InGaZnO4 (amorphous, low density, 5.53 g/cm³), O atom (bonded to 1 In and 2 Ga; 3.45 Å from the defect) at an O vacancy holding one H (charge +1; as H on metal; the missing O was bonded to 2 In, 1 Ga and 1 Zn; nearest metals Ga at 1.8 Å, In at 2.2 Å, In at 2.6 Å, Zn at 3.6 Å and Zn at 3.7 Å)
functional: r2SCAN
remark: not checked against measurements; a learned potential made the glass; includes a lasting rearrangement of the glass; without the cell's charged background, about 0.2 eV higher per unit of positive charge; with the core hole its sign may differ
initial-state O 1s core-level shift (CLS) from the mean O binding energy in the defect-free film: 0.10 eV
O 1s BE shift (initial state only, same atom, defective minus pristine): -0.27 eV

dehydrated surface of amorphous SiO2 bearing strained, exposed Si centers and 1.4 free OH groups per square nanometer, reaction MoOCl4 → MoOCl3* + Cl*, 1.45 nm² supercell
functional: r2SCAN+rVV10
remark: not checked against measurements; one patch of a glass that a learned potential made; the slab has a lower form
ΔEr for forming the adsorbed products from the non-interacting reactants: -3.03 eV

CHCHCHCHCCHC* → CHCHCCHC* + C2H2* on Rh(111)
functional: RPBE//rev-vdW-DF2
remark: not checked against measurements
reaction energy relative to isolated adsorbed species, without coadsorbate interactions: 0.26 eV

HfO2(-111) (monoclinic, hydroxylated, terminal OH 2.3/nm², bridging OH 2.3/nm²), band of the Hf-Cl stretch of Cl bonded to Hf (mixed with the skeletal bend at Hf bonded to three Cl and three O; skeletal bend at Hf bonded to Cl and six O; one mode per cell) at the reacting site before the step O-H* + O-HfCl3* → (O)2HfCl2* + HCl (earlier: HfCl4 binds at O-H and loses Cl as HCl), cell area 1.3 nm²
functional: r2SCAN+rVV10
remark: less sure, as it couples to atoms that were held
portion of the band attributable to the stated motion: 43 %